r²SCAN predicts that orthorhombic Ho1 In1 Ni4 in Cmmm, no. 65 (remark: 4f levels left out) has a calculated band gap of 0.00 eV.

r²SCAN gives the (201) surface of La2BC in C2/m a surface energy of 0.91 J/m².

r²SCAN gives triclinic As8 Sb1 Si2 Te6 Y1 in P1̄, no. 2 a shear modulus of 8 GPa and a Young's modulus of 22 GPa.

RPBE predicts that tetragonal As1 B2 Ni5 Zn2(110) surface in P4/mbm, no. 127 (slab: large) has an adsorption energy of H by RPBE of -0.05 eV, an adsorption energy of CO by RPBE of -0.79 eV and an adsorption energy of H less that of CO by RPBE of 0.74 eV.

r²SCAN predicts that hexagonal C1 Te3 Zr5 in P6₃/mcm, no. 193 (NSP calculation) has a calculated band gap of 0.00 eV.

HSE06+D3 gives orthorhombic Cs3 Cu1 Li2 Te3 in Pmmn, no. 59 a volume of 30.9 Å³ per atom.

r²SCAN gives cubic H3 La3 N4 in Fm3̄m, no. 225 a calculated least direct gap of 1.18 eV.

r²SCAN gives monoclinic Ge1 Hg1 Na2 O4 in C2/c, no. 15 an electronic permittivity by r2SCAN of 3.46.

r²SCAN predicts that a dilute Cu solute in Hf3Ti3C2N3 in P1 has a heat of solution of Cu of 2.70 eV, a heat of solution of Cu at saturation of 2.81 eV, a change of volume by one atom of Cu of 9.6 Å³ and an excess of the heat at saturation over that from the element of 0.11 eV.

r²SCAN predicts that monoclinic Cu17 S10 Te3 in C2, no. 5 has a net moment of 0.00 μB per atom.

HSE06 gives rhombohedral Ag1 Ir1 S2 in R3̄m, no. 166 a net moment of 0.00 μB per atom.

r²SCAN gives rhombohedral C2 Nb2 Ta1(011̄5) surface in R3̄m, no. 166 an adsorption energy of whole H2O in r2SCAN of -0.77 eV.